Simulation summary

CsKAuH3 (P63/mmc)
functional: r²SCAN
Au-site Vzz: 95.0 ×10²¹ V/m²
EFG asymmetry parameter η at the Au site: 0.00
magnitude of CQ(Au): 1256 MHz
highest NQR transition frequency for Au: 628 MHz

HgFeF6 (P-1)
functional: r²SCAN+U
Hg-site Vzz: -32.6 ×10²¹ V/m²
EFG asymmetry parameter η at the Hg site: 0.21
magnitude of CQ(Hg): 305 MHz
highest NQR transition frequency for Hg: 154 MHz
Fe-site Vzz: -0.63 ×10²¹ V/m²
EFG asymmetry parameter η at the Fe site: 0.66

Rh2PtSb (P4/mmm)
functional: r²SCAN
Pt-site Vzz: -20.8 ×10²¹ V/m²
EFG asymmetry parameter η at the Pt site: 0.00

BaPdPtGa3 (Cmcm)
functional: r²SCAN
Pt-site Vzz: -13.6 ×10²¹ V/m²
EFG asymmetry parameter η at the Pt site: 0.06

CaSc3Pt4 (P4/mmm)
functional: r²SCAN
Pt-site Vzz: 4.22 ×10²¹ V/m²
EFG asymmetry parameter η at the Pt site: 0.58

Ba2AgSi (R3m)
functional: r²SCAN+rVV10
Ag-site Vzz: 23.2 ×10²¹ V/m²
EFG asymmetry parameter η at the Ag site: 0.02
Si-site Vzz: -0.87 ×10²¹ V/m²
EFG asymmetry parameter η at the Si site: 0.20

La2RuIrP2O2 (P-4m2)
functional: r²SCAN
Ru-site Vzz: 0.54 ×10²¹ V/m²

Pd3PtCu3 (R-3)
functional: r²SCAN
Pt-site Vzz: -1.87 ×10²¹ V/m²
EFG asymmetry parameter η at the Pt site: 0.00